Compound & Space group & System & Functional & Remark & Result \\
\hline
In2GaAl3N6 & Cm & - & GGA-PBEsol & - & minimum first-shell coordination distance d_min of N 1.872 Å; maximum distance from N to its first-shell neighbors 2.165 Å \\
WMoN3F3 & Cm & - & GGA-PBEsol & - & minimum first-shell coordination distance d_min of N 1.701 Å; maximum distance from N to its first-shell neighbors 1.851 Å \\
Zn2HfSnN4 (zinc hafnium tin nitride) & #7 & - & GGA-PBE & - & minimum first-shell coordination distance d_min of N 2.057 Å; maximum distance from N to its first-shell neighbors 2.105 Å \\
baddeleyite-type NOTa & - & - & GGA-PBE & - & minimum first-shell coordination distance d_min of N 2.062 Å; maximum distance from N to its first-shell neighbors 2.179 Å \\
Ag2PNS4 & Cm & - & PBE+D3(BJ) & - & minimum first-shell coordination distance d_min of N 1.643 Å; maximum distance from N to its first-shell neighbors 1.646 Å \\
AlBGaN3 & #8 & - & r²SCAN+D3(BJ) & - & minimum first-shell coordination distance d_min of N 1.485 Å; maximum distance from N to its first-shell neighbors 1.845 Å \\
MgPbGe2N4 & Cm & - & GGA-PBE & - & minimum first-shell coordination distance d_min of N 1.835 Å; maximum distance from N to its first-shell neighbors 2.106 Å \\
GeN2Zn & #160 & uniaxial strain ∥ [0001]: +2%, transverse dimensions constant & GGA-PBEsol & doubtful & minimum first-shell coordination distance d_min of N 1.789 Å \\
ordered Si2.5Ge0.5N4 & #6 & - & GGA-PBE & - & minimum first-shell coordination distance d_min of N 1.725 Å; maximum distance from N to its first-shell neighbors 1.846 Å \\
ordered Ge2.5Si0.5N4 & #6 & - & GGA-PBEsol & - & minimum first-shell coordination distance d_min of N 1.739 Å; maximum distance from N to its first-shell neighbors 1.873 Å \\
ordered Sc0.75In0.25N & #12 & - & GGA-PBE & - & minimum first-shell coordination distance d_min of N 2.217 Å; maximum distance from N to its first-shell neighbors 2.343 Å \\
CN5Ti6 & #12 & - & r²SCAN & - & minimum first-shell coordination distance d_min of N 2.113 Å; maximum distance from N to its first-shell neighbors 2.177 Å \\
Ga2B3N3P2 & Cm & - & GGA-PBE & - & minimum first-shell coordination distance d_min of N 1.519 Å; maximum distance from N to its first-shell neighbors 1.847 Å \\
ordered Ga0.75Al0.25N & #8 & - & GGA-PBEsol & - & minimum first-shell coordination distance d_min of N 1.898 Å; maximum distance from N to its first-shell neighbors 1.960 Å \\
CsF2N2Re & #15 & - & GGA-PBEsol & - & minimum first-shell coordination distance d_min of N 1.744 Å; maximum distance from N to its first-shell neighbors 1.744 Å \\
ordered In0.5Ga0.5N & #8 & - & GGA-PBEsol & - & minimum first-shell coordination distance d_min of N 1.936 Å; maximum distance from N to its first-shell neighbors 2.193 Å \\